DFT results

DD-PBE0 on HSE06 geometries run on Ge (germanium), nearest-neighbor Al_Ge–N_Ge pair, at the measured lattice, charge -1, spin 1/2, about Cs symmetry, nucleus: Ge with 4 Ge at 2.45 Å, 4.06 Å from the atom with the most spin (remark: this charge is never the stable one; the isotropic part lacks core polarization) finished: isotropic ⁷³Ge hyperfine coupling a = -15.2 MHz, axial ⁷³Ge hyperfine coupling b (A∥ = a + 2b) = -1.49 MHz
HSE06 hybrid DFT run on zinc-blende SiGe, vanadium at an interstitial site, an ordered alloy, charge 0, spin 1/2, about C3v symmetry, nucleus: Ge with 4 Si at 2.38 to 2.40 Å, 4.91 Å from the atom with the most spin (remark: the ground state is unsure; the isotropic part lacks core polarization) finished: isotropic ⁷³Ge hyperfine coupling a = -21.9 MHz, axial ⁷³Ge hyperfine coupling b (A∥ = a + 2b) = -1.59 MHz
HSE06 hybrid DFT run on alpha-quartz germanium(IV) oxide, Y_Ge, charge 0, spin 1/2, about C1 symmetry, nucleus: Ge with 4 O at 1.73 to 1.81 Å, 1.81 Å from the atom with the most spin (remark: a lower, rearranged state exists; the isotropic part lacks core polarization) finished: isotropic ⁷³Ge hyperfine coupling a = 20.2 MHz, axial ⁷³Ge hyperfine coupling b (A∥ = a + 2b) = 0.44 MHz